Calculated properties

Crystal, Space group, System, Functional, Remark, Result, lab value
NbWMo3, Fmm2, +1% biaxial strain in the (001) plane, DFT (PBEsol), -, density of states N(E) averaged over approximately EF ± 0.2 eV 0.511 states/eV per atom; mean in-plane stress (negative in compression) 4.135 GPa, -
CuSe, P42/mmc, -, DFT (PBE), -, density of states N(E) averaged over approximately EF ± 0.2 eV 0.362 states/eV per atom; average Fermi velocity 7.185 10⁵ m/s, -
β-ZrSi, Cmcm, -, WC, -, density of states N(E) averaged over approximately EF ± 0.2 eV 0.292 states/eV per atom; average Fermi velocity 4.867 10⁵ m/s, -
hafnium titanium nitride (HfTi4N5), Immm, at 8 GPa, optB88-vdW, -, density of states N(E) averaged over approximately EF ± 0.2 eV 0.409 states/eV per atom, -
Ge2ZrNbO6, Pmm2, -, r2SCAN meta-GGA, -, density of states N(E) averaged over approximately EF ± 0.2 eV 0.219 states/eV per atom, -
tungsten phosphide (WP), P-6m2, -, DFT (PBE), -, density of states N(E) averaged over approximately EF ± 0.2 eV 0.399 states/eV per atom; average Fermi velocity 6.587 10⁵ m/s, -
L12 Ir3Ta, Pm-3m, -, DFT (PBE), -, density of states N(E) averaged over approximately EF ± 0.2 eV 0.368 states/eV per atom; average Fermi velocity 6.018 10⁵ m/s, -
T′-PdLa2O4, I4/mmm, -, DFT (PBEsol), -, density of states N(E) averaged over approximately EF ± 0.2 eV 0.254 states/eV per atom, -
HTT NiLa2O4, -, -, DFT (PBE), -, density of states N(E) averaged over approximately EF ± 0.2 eV 0.358 states/eV per atom; spin polarization P close to the Fermi level -73.25 %; maximum local spin moment 0.922 Bohr magnetons, "NiLa2O4 (phase not stated): ordered moment 1.68 μB (for Ni, neutron diffraction)"
intermetallic FePt2, I4/mmm, -, DFT (PBEsol), -, density of states N(E) averaged over approximately EF ± 0.2 eV 0.746 states/eV per atom; average Fermi velocity 5.028 10⁵ m/s; spin polarization P close to the Fermi level -19.89 %; maximum local spin moment 2.939 Bohr magnetons, -
CrLaO2S, P4/mmm, -, DFT (PBEsol), not the ground state, density of states N(E) averaged over approximately EF ± 0.2 eV 0.381 states/eV per atom; spin polarization P close to the Fermi level 89.85 %; maximum local spin moment 2.649 Bohr magnetons, -
intermetallic TaFe2, Fd-3m, on the lattice of ZrFe2, DFT (PBE), -, density of states N(E) averaged over approximately EF ± 0.2 eV 1.198 states/eV per atom; spin polarization P close to the Fermi level -36.51 %; maximum local spin moment 1.668 Bohr magnetons, -
Pb, Fd-3m, at 1.5 GPa, PBE+rVV10L, -, density of states N(E) averaged over approximately EF ± 0.2 eV 0.263 states/eV per atom; average Fermi velocity 8.546 10⁵ m/s, -
MoN, P63mc, "at 10 GPa, started as wurtzite", DFT (PBE), -, density of states N(E) averaged over approximately EF ± 0.2 eV 0.634 states/eV per atom; enthalpy relative to the NiAs-type phase 346.6 meV/atom, -
hafnium tin sulfide (HfSnS4), C2/m, -3.6% uniaxial strain along [001], DFT-LDA, -, density of states N(E) averaged over approximately EF ± 0.2 eV 0.080 states/eV per atom, -
intermetallic Ti2CuAl, Cmmm, -, DFT (PBE), -, density of states N(E) averaged over approximately EF ± 0.2 eV 1.050 states/eV per atom; average Fermi velocity 2.981 10⁵ m/s, -
ruthenium niobium oxide (RuNbO4), I-4m2, -, SCAN, -, density of states N(E) averaged over approximately EF ± 0.2 eV 0.496 states/eV per atom, -
vanadium tungsten silicide (VWSi4), C2/m, -, r2SCAN meta-GGA, -, density of states N(E) averaged over approximately EF ± 0.2 eV 0.307 states/eV per atom, -
rock-salt LaAs, -, +3% biaxial strain in the (001) plane, PBE+SOC, doubtful, density of states N(E) averaged over approximately EF ± 0.2 eV 0.082 states/eV per atom, -
osmium silicide (OsSi), Pm-3m, +3% shear strain between [110] and [001], PBE+SOC, doubtful, density of states N(E) averaged over approximately EF ± 0.2 eV 0.117 states/eV per atom, -
NiCoGeSi, P21, +2% biaxial strain in the (001) plane, DFT (PBE), -, density of states N(E) averaged over approximately EF ± 0.2 eV 0.470 states/eV per atom, -
V2Hf2CN3, C2/m, -, DFT (PBEsol), -, density of states N(E) averaged over approximately EF ± 0.2 eV 0.495 states/eV per atom, -
LaFeS3, Pm-3m, -, DFT-LDA, -, density of states N(E) averaged over approximately EF ± 0.2 eV 0.831 states/eV per atom; spin polarization P close to the Fermi level -71.79 %; maximum local spin moment 2.097 Bohr magnetons, -
sodium fluoride (Na2F), P-3m1, -, DFT (PBE), doubtful: the cell isn't fully relaxed, density of states N(E) averaged over approximately EF ± 0.2 eV 0.163 states/eV per atom; average Fermi velocity 8.088 10⁵ m/s, -